Computed values

Task: estimate the r2SCAN+rVV10 result for a pair of Pb_Sn and Sn_Pb antisite defects in SnPbTe₂ (P4/mmm, tetragonal) (charge: 0).
Answer: site-exchange energy for two neighboring atoms -0.03 eV